DFT results

LaMoN₃ (R3c) by DD-r2SCANH with spin-orbit coupling → calculated energy gap 1.83 eV
GeO₂ (germanium oxide) (R32) by HSE06 → calculated energy gap 5.71 eV [measured: GeO2 (rutile, P42/mnm): band gap = 4.68 eV]